SnO2 with an amorphous structure, reaction Sn-O + H2 → Sn-H + H-O of one molecule with one Sn-O bond, one bond chosen as representative, 2.03 Å long, coordination 6 O at the attacked Sn and 3 Sn at the leaving O, angles to the bond at that O 107° and 127° by r2SCAN+rVV10 (remark: not checked against measurements; a learned potential made the glass; the search is unsure in glasses with a metal) → energy of the pre-reaction complex relative to the gas-phase molecule and the bare glass 0.36 eV
monoclinic ZrO2 (P21/c), As_O defect, at the O site with 3 Zr neighbors (average distance 2.09 Å), spin moment 0 μB in the +1 charge state and 1 μB in the 0 charge state, with the +1 charge state in a metastable structure by HSE06 + one-dimensional multiphonon theory (remark: it has rearranged away from the named sites; one charge is never the lowest (negative U); the carrier changes its orbital on the way; from an extrapolated curve; near or past the s-wave limit, so it only shows fast capture; such values missed their lab check badly, and real capture can be far faster) → direct multiphonon-emission cross section for conduction-band electron capture at 300 K, q = +1 1.7e-13 cm², direct multiphonon-emission cross section for conduction-band electron capture at 150 K, q = +1 3.8e-13 cm², direct multiphonon-emission cross section for conduction-band electron capture at 450 K, q = +1 9.7e-14 cm², electron capture coefficient Cn at 300 K by direct multiphonon capture, initial charge state +1 1.1e-06 cm³/s, Eσ for electron capture near 300 K, initial charge state q = +1 -0.03 eV
amorphous Ga-Zn oxide (Ga:Zn = 1:2), O atom (of a hydroxyl; neighbours Ga at 1.88 Å (which has 4 O), Zn at 1.96 Å (4 O); H at 0.993 Å; 0.99 Å from the defect) at interstitial H (charge +1; as a hydroxyl; nearest metals Zn at 2.4 Å, Ga at 2.4 Å, Zn at 2.5 Å, Zn at 2.7 Å and Ga at 2.9 Å) by DFT-r2SCAN (remark: not checked against measurements; a learned potential made the glass; without the cell's charged background, about 0.2 eV higher per unit of positive charge; with the core hole its sign may differ) → ΔEB(O 1s, initial state) with respect to the pristine-film O average 0.24 eV, defect-induced initial-state shift in the O 1s binding energy of the same atom 0.73 eV
α-quartz GeO2, Ag_i defect by DFT-HSE06 → distance between Ag and its nearest neighbor O in the +2 charge state 2.05 angstrom, distance between Ag and its nearest neighbor O in the +1 charge state 2.20 angstrom, distance between Ag and its nearest neighbor O in the 0 charge state 2.22 angstrom
Al1 Sc1 (Pm-3m), vacancy-mediated Co diffusion, Al-site substitutional–vacancy pair, vacancy also on the Al site by DFT-r2SCAN → q_Bader(Co) at the transition state -1.56 e, transition-state cobalt magnetic moment 1.64 μ_B, V_rel (saddle point) 2.9 Å³, d_min(Co-Sc) at the TS 2.77 angstrom, d_min(Co-Al) at the TS 3.14 angstrom
hydroxylated anatase TiO2(001) at a terminal OH coverage of 4.7 nm⁻², surface Ti atom (bonded to 5 O, and to N of the adsorbate; 1.6 Å below the adsorbate-free surface's top heavy atom) beside intact adsorbed HNMe2, adsorption density 0.78 nm⁻² by HSE06 ΔSCF on r2SCAN+rVV10 geometries (remark: the real surface's full reconstruction is left out; its calibration, in a metal, may not carry over; at best metastable, as a reacted form is lower; less sure for a transition metal in a compound) → BE(Ti 2p3/2) relative to E_vac of the surface prior to adsorption (single-line experimental calibration) 463.61 eV
reaction Al(CH3)3* → Al(CH3)2* + CH3* on Al-terminated RuAl(100) precovered with 3.1 (Cp) per nm², simulation cell of 1.61 nm² in the surface plane by RPBE//rev-vdW-DF2 (remark: the barrier may be far too high, as the path may not begin at the reactant's lowest pose; the reactant is unbound in this method, so this means little) → ETS − EIS, with the adsorbed reactant as initial state 2.68 eV
reaction HI* → H* + I* on Ru(0001) precovered with 1.9 (Cp) per nm², simulation cell of 1.59 nm² in the surface plane by harmonic transition-state theory on r2SCAN+rVV10//rev-vdW-DF2 (remark: the same calculation in rev-vdW-DF2 missed its lab check on clean surfaces' barriers) → log10 of the forward rate constant in s⁻¹ at 200 °C 10.4, log10 of the forward rate constant in s⁻¹ at 300 °C 10.8, log10 of the forward rate constant in s⁻¹ at 400 °C 11.1, log10 kb (s⁻¹ per site, unit coverages) at 300 °C -10.3
alpha-GaN, P_N–P_N complex, charge +2, Cs symmetry, local vibrational mode: the 4th highest of 4, in a phonon gap by DFT-r2SCAN (remark: its lab check passed, but had no case like this) → mode frequency (harmonic) 435 1/cm
protolytic elimination of H2 from GeH4 + CH3CH(CH3)OH to form GeH3OCH(CH3)2 in the gas phase by CCSD(T)//ωB97X-D3(BJ) → H(products) − H(reactants) at 298 K -13.9 kJ mol⁻¹
pristine GaAs(110) after adsorption of 4.4 HCl/nm², lateral cell area of 1.35 nm² by HSE06//r2SCAN+rVV10 (remark: r2SCAN+rVV10 missed its lab check on level shifts) → shift of the vacuum level from the unmodified surface, relative to the potential deep in the slab 1.11 eV
bare InP(110), surface In atom (bonded to H and 3 P; 0.1 Å below the adsorbate-free surface's top heavy atom) beside the adsorbed product of the step H2 → H* + H* (H2 dissociates at a bond to H), coverage 0.68 per nm² by r2SCAN on r2SCAN+rVV10 geometries (remark: the product may have lower forms) → ground-state q_Bader(In) 0.95 e, final-state Bader charge of In, including the core-hole charge 1.15 e
ordered Mg0.25Zn0.75Se (P-43m), Hf_Mg defect, ordered alloy by DFT-HSE06 → distance between Hf and its nearest neighbor Se in the +2 charge state 2.53 angstrom, displacement of Hf from the lattice site in charge state +2 0.01 angstrom, distance between Hf and its nearest neighbor Se in the +1 charge state 2.58 angstrom, displacement of Hf from the lattice site in charge state +1 0.00 angstrom
O vacancy close to the Ge(111)/GeO2 interface, 2-coordinated site (all Ge) in amorphous GeO2, 4.7 Å away from interface 1 by DFT-HSE06 (remark: one site in one model; one charge is only metastable; this method missed its lab check) → defect level (+2/0) above EV of a-GeO2 2.52 eV, thermodynamic transition level (+2/0), energy below the conduction band minimum of amorphous GeO2 2.67 eV, trap energy ET − EV for the +1/0 transition, referenced to the Ge valence band -1.65 eV, trap level depth Ec − Et for the +1/0 transition, relative to Ec of germanium 2.32 eV, defect level (+1/0) above EV of a-GeO2 1.78 eV, thermodynamic transition level (+1/0), energy below the conduction band minimum of amorphous GeO2 3.40 eV
Q³ α-cristobalite SiO2(101) surface (4.9 SiOH nm⁻²), band of the Mo-C stretch of CH2 bonded to C and Mo (one mode per cell) at the reacting site after the step O-MoCl4* + BEt3 → O-MoEtCl3* + BEt2Cl (earlier: MoCl5 binds at O-H and loses Cl as HCl), lateral cell size 1.6 nm² by DFT-PBEsol (remark: not checked against measurements; the product may have lower forms) → IR intensity per cell with the field normal to the surface 8.3 km/mol
orthorhombic perovskite PbZrO3 (Pbam), Mg_Pb defect, Wyckoff site 4g, coordinated by 4 O atoms, average bond length 2.50 Å by DFT-HSE06 (remark: the carriers may be the host's own; the host's gap is unsure) → (0/2-) charge transition level below the CBM 0.42 eV